hexagonal aluminum nitride [P6₃mc], wurtzite phase, under pure shear stress on the (11-20) plane in the [0001] direction | RPBE | true shear stress at a shear strain of 21% 21.3 GPa | true shear stress at a shear strain of 24.5% 23.8 GPa
cubic indium phosphide [F-43m], (110)[1-10] shear loading, all other σij = 0 | DFT (PBEsol) | true shear stress at a shear strain of 1.4% 0.29 GPa | true shear stress at a shear strain of 3.5% 0.73 GPa | true shear stress at a shear strain of 7% 1.43 GPa | true shear stress at a shear strain of 10.5% 2.09 GPa | true shear stress at a shear strain of 14% 2.69 GPa | true shear stress at a shear strain of 17.5% 3.21 GPa
Pt [Fm-3m], in shear on (111) along [-1-12], other stresses relaxed | r2SCAN meta-GGA (remark: a lower, probably false magnetic state was set aside; sensitive to the electronic smearing) | true shear stress at a shear strain of 1.4% 0.67 GPa | true shear stress at a shear strain of 3.5% 1.75 GPa
silicon [Fd-3m], ordered alloy with tin at a site fraction x = 1/32 on the silicon sublattice, electrically neutral I-43m cell of Si₃₁Sn, shear loading along [11-2] on (111), fully relaxed apart from the imposed shear | RPBE | true shear stress at a shear strain of 21% 6.83 GPa | true shear stress at a shear strain of 24.5% 7.11 GPa | true shear stress at a shear strain of 28% 7.28 GPa | true shear stress at a shear strain of 31.5% 7.26 GPa | true shear stress at a shear strain of 35% 6.92 GPa
cubic cadmium telluride [F-43m], (111)[11-2] shear loading, all other σij = 0 | r2SCAN meta-GGA | true shear stress at a shear strain of 1.4% 0.14 GPa | true shear stress at a shear strain of 3.5% 0.35 GPa | true shear stress at a shear strain of 7% 0.64 GPa | true shear stress at a shear strain of 10.5% 0.90 GPa | true shear stress at a shear strain of 14% 1.11 GPa | true shear stress at a shear strain of 17.5% 1.28 GPa
cubic ruthenium aluminide [Pm-3m], (001)[100] shear loading, all other σij = 0 | DFT (PBEsol) | true shear stress at a shear strain of 1.4% 1.88 GPa | true shear stress at a shear strain of 3.5% 4.70 GPa | true shear stress at a shear strain of 7% 9.25 GPa | true shear stress at a shear strain of 10.5% 13.4 GPa | true shear stress at a shear strain of 14% 17.0 GPa
Al [Fm-3m], in shear on (001) along [100], other stresses relaxed | DFT (PBEsol) (remark: past the first instability in r2SCAN) | true shear stress at a shear strain of 17.5% 4.62 GPa | true shear stress at a shear strain of 19.2% 4.54 GPa | true shear stress at a shear strain of 21% 4.41 GPa
tetragonal molybdenum disilicide [I4/mmm], C11b structure, (001)[100] shear, all other stress components relaxed | r2SCAN meta-GGA | true shear stress at a shear strain of 1.4% 2.98 GPa | true shear stress at a shear strain of 3.5% 7.44 GPa | true shear stress at a shear strain of 7% 14.7 GPa | true shear stress at a shear strain of 10.5% 21.3 GPa | true shear stress at a shear strain of 14% 27.2 GPa | true shear stress at a shear strain of 17.5% 32.3 GPa
gallium arsenide [F-43m], ordered alloy with antimony at a site fraction x = 1/8 on the arsenic sublattice, electrically neutral F-43m cell of Ga₈As₇Sb, shear loading along [11-2] on (111), fully relaxed apart from the imposed shear | DFT (PBEsol) | true shear stress at a shear strain of 1.4% 0.46 GPa | true shear stress at a shear strain of 3.5% 1.10 GPa | true shear stress at a shear strain of 7% 2.07 GPa | true shear stress at a shear strain of 10.5% 2.90 GPa | true shear stress at a shear strain of 14% 3.56 GPa | true shear stress at a shear strain of 17.5% 4.06 GPa
cubic germanium [Fd-3m], (111)[11-2] shear at a constant hydrostatic pressure of 4 GPa, other stress components relaxed, stress and strain relative to the hydrostatic state | DFT (PBEsol) | true shear stress at a shear strain of 1.4% 0.60 GPa | true shear stress at a shear strain of 3.5% 1.43 GPa | true shear stress at a shear strain of 7% 2.61 GPa | true shear stress at a shear strain of 10.5% 3.47 GPa | true shear stress at a shear strain of 14% 3.98 GPa | true shear stress at a shear strain of 17.5% 4.35 GPa
tetragonal tungsten disilicide [I4/mmm], C11b structure, (011)[100] shear, all other stress components relaxed | DFT (PBEsol) | true shear stress at a shear strain of 1.4% 2.99 GPa | true shear stress at a shear strain of 3.5% 7.41 GPa | true shear stress at a shear strain of 7% 14.4 GPa | true shear stress at a shear strain of 10.5% 20.7 GPa | true shear stress at a shear strain of 14% 25.5 GPa
hexagonal gallium nitride [P6₃mc], wurtzite-type, shear along [1-100] on (0001) superimposed on a constant 8 GPa hydrostatic pressure, other stresses relaxed, stress and strain excluding the hydrostatic preload | RPBE | true shear stress at a shear strain of 1.4% 1.23 GPa | true shear stress at a shear strain of 3.5% 3.06 GPa | true shear stress at a shear strain of 7% 6.01 GPa | true shear stress at a shear strain of 10.5% 8.77 GPa | true shear stress at a shear strain of 14% 11.3 GPa | true shear stress at a shear strain of 17.5% 13.4 GPa
SiC [P63mc], 4H polytype, in shear on (0001) along [1-100], other stresses relaxed | RPBE | true shear stress at a shear strain of 21% 26.5 GPa | true shear stress at a shear strain of 24.5% 28.7 GPa | true shear stress at a shear strain of 28% 29.8 GPa | true shear stress at a shear strain of 28.9% 29.7 GPa
W [Im-3m], in shear on (123) along [11-1], other stresses relaxed | RPBE | true shear stress at a shear strain of 1.4% 2.15 GPa | true shear stress at a shear strain of 3.5% 5.28 GPa | true shear stress at a shear strain of 7% 10.0 GPa | true shear stress at a shear strain of 10.5% 13.9 GPa | true shear stress at a shear strain of 14% 16.6 GPa | true shear stress at a shear strain of 17.5% 18.2 GPa
cubic tantalum [Im-3m], (110)[1-10] shear loading, all other σij = 0 | DFT (PBEsol) | true shear stress at a shear strain of 14% 5.73 GPa | true shear stress at a shear strain of 17.5% 7.36 GPa | true shear stress at a shear strain of 21% 8.56 GPa | true shear stress at a shear strain of 24.5% 10.0 GPa | true shear stress at a shear strain of 28% 11.1 GPa | true shear stress at a shear strain of 30.3% 11.3 GPa
hexagonal tungsten carbide [P-6m2], WC prototype, fully relaxed shear in the (0001)[1-100] slip system | DFT (PBEsol) | true shear stress at a shear strain of 1.4% 4.49 GPa | true shear stress at a shear strain of 3.5% 11.1 GPa | true shear stress at a shear strain of 7% 21.6 GPa | true shear stress at a shear strain of 10.5% 30.6 GPa | true shear stress at a shear strain of 12.2% 34.0 GPa | true shear stress at a shear strain of 14% 36.2 GPa
cubic molybdenum [Im-3m], (110)[1-11] shear loading, all other σij = 0 | RPBE | true shear stress at a shear strain of 19% 15.0 GPa | true shear stress at a shear strain of 21% 14.8 GPa | true shear stress at a shear strain of 24.5% 13.5 GPa
hexagonal ruthenium [P6₃/mmc], (11-22)[11-2-3] shear loading, all other σij = 0 | RPBE | true shear stress at a shear strain of 19.2% 20.7 GPa | true shear stress at a shear strain of 21% 19.1 GPa
cubic gold [Fm-3m], (110)[1-10] shear loading, all other σij = 0 | r2SCAN meta-GGA (remark: so low a stress is rough, and there may be a later peak) | true shear stress at a shear strain of 1.4% 0.14 GPa | true shear stress at a shear strain of 3.5% 0.35 GPa | true shear stress at a shear strain of 7% 0.61 GPa | true shear stress at a shear strain of 10.5% 0.73 GPa | true shear stress at a shear strain of 12.2% 0.76 GPa | true shear stress at a shear strain of 14% 0.77 GPa
cubic silver [Fm-3m], (110)[1-10] shear loading, all other σij = 0 | RPBE (remark: so low a stress is rough, and there may be a later peak) | true shear stress at a shear strain of 1.4% 0.17 GPa | true shear stress at a shear strain of 3.5% 0.42 GPa | true shear stress at a shear strain of 7% 0.78 GPa | true shear stress at a shear strain of 10.5% 1.04 GPa | true shear stress at a shear strain of 12.2% 1.11 GPa | true shear stress at a shear strain of 14% 1.13 GPa
hexagonal tantalum nitride [P-6m2], WC prototype, fully relaxed shear in the (0001)[2-1-10] slip system | r2SCAN meta-GGA (remark: past the first instability in r2SCAN) | true shear stress at a shear strain of 17.5% 35.5 GPa | true shear stress at a shear strain of 21% 38.7 GPa | true shear stress at a shear strain of 24.5% 40.4 GPa | true shear stress at a shear strain of 28% 39.8 GPa | true shear stress at a shear strain of 31.5% 36.8 GPa
cubic titanium nitride [Fm-3m], (111)[-1-12] shear loading, all other σij = 0 | DFT (PBEsol) | true shear stress at a shear strain of 1.4% 3.17 GPa | true shear stress at a shear strain of 3.5% 7.71 GPa | true shear stress at a shear strain of 7% 14.5 GPa | true shear stress at a shear strain of 10.5% 20.5 GPa | true shear stress at a shear strain of 14% 25.6 GPa
ZnO [P63mc], wurtzite structure, in shear on (11-22) along [11-2-3], other stresses relaxed | r2SCAN meta-GGA | true shear stress at a shear strain of 1.4% 0.70 GPa | true shear stress at a shear strain of 3.5% 1.68 GPa | true shear stress at a shear strain of 7% 3.22 GPa | true shear stress at a shear strain of 10.5% 4.53 GPa | true shear stress at a shear strain of 14% 5.51 GPa | true shear stress at a shear strain of 15.9% 5.69 GPa
cubic iridium [Fm-3m], (111)[-1-12] shear loading, all other σij = 0 | RPBE (remark: past the first instability in r2SCAN) | true shear stress at a shear strain of 17.5% 26.8 GPa | true shear stress at a shear strain of 19% 26.8 GPa | true shear stress at a shear strain of 21% 26.6 GPa | true shear stress at a shear strain of 24.5% 25.0 GPa
hexagonal zirconium diboride [P6/mmm], AlB₂ prototype, fully relaxed shear in the (10-11)[-12-10] slip system | r2SCAN meta-GGA | true shear stress at a shear strain of 21% 42.3 GPa | true shear stress at a shear strain of 24.5% 45.2 GPa | true shear stress at a shear strain of 26.9% 46.4 GPa | true shear stress at a shear strain of 28% 46.9 GPa | true shear stress at a shear strain of 28.9% 45.8 GPa | true shear stress at a shear strain of 29.3% 44.0 GPa
cubic rhodium [Fm-3m], (001)[100] shear loading, all other σij = 0 | RPBE | true shear stress at a shear strain of 15.8% 16.7 GPa | true shear stress at a shear strain of 17.5% 15.6 GPa
rhombohedral lithium tantalate [R3c], LiNbO₃ prototype, fully relaxed shear in the (0001)[1-100] slip system | RPBE | true shear stress at a shear strain of 1.4% 0.88 GPa | true shear stress at a shear strain of 3.5% 2.08 GPa | true shear stress at a shear strain of 7% 3.61 GPa | true shear stress at a shear strain of 8.8% 4.07 GPa | true shear stress at a shear strain of 10.5% 4.19 GPa | true shear stress at a shear strain of 12.2% 4.04 GPa
cubic copper [Fm-3m], (110)[001] shear loading, all other σij = 0 | r2SCAN meta-GGA (remark: past the first instability in r2SCAN) | true shear stress at a shear strain of 21% 15.3 GPa | true shear stress at a shear strain of 24.5% 16.3 GPa | true shear stress at a shear strain of 26.4% 16.4 GPa | true shear stress at a shear strain of 28% 16.2 GPa | true shear stress at a shear strain of 29.8% 15.8 GPa | true shear stress at a shear strain of 31.5% 15.1 GPa
SiO2 [P3121], α-quartz structure, in shear on (0001) along [-12-10], other stresses relaxed | RPBE (remark: the structure may change to another form before the highest stress; the indices depend on the axes' setting, which may be turned 180° about c from the usual one; past the first instability in r2SCAN) | true shear stress at a shear strain of 25.1% 14.7 GPa | true shear stress at a shear strain of 25.7% 14.9 GPa | true shear stress at a shear strain of 26.2% 15.1 GPa | true shear stress at a shear strain of 26.7% 15.2 GPa | true shear stress at a shear strain of 27.1% 15.1 GPa | true shear stress at a shear strain of 28% 15.0 GPa
cubic cobalt disilicide [Fm-3m], C1 fluorite lattice, fully relaxed shear along [110] on the (001) plane | DFT (PBEsol) (remark: past the first instability in r2SCAN) | true shear stress at a shear strain of 31.5% 24.5 GPa | true shear stress at a shear strain of 35% 25.2 GPa | true shear stress at a shear strain of 38.5% 24.7 GPa
Al2O3 [R-3c], corundum-type structure, in shear on (0001) along [1-100], other stresses relaxed | r2SCAN meta-GGA | true shear stress at a shear strain of 19.2% 17.4 GPa | true shear stress at a shear strain of 21% 16.9 GPa
orthorhombic titanium disilicide [Fddd], C54 crystal, b axis shortest and c longest, [0-11](011) shear loading, all stresses but the applied shear relaxed | RPBE | true shear stress at a shear strain of 21% 18.1 GPa | true shear stress at a shear strain of 24.5% 18.6 GPa | true shear stress at a shear strain of 26.2% 18.1 GPa | true shear stress at a shear strain of 28% 17.0 GPa